CsLaMnCl₆ (P312) was studied in r2SCAN+U+rVV10, where its magnetisation equals 0.18 T.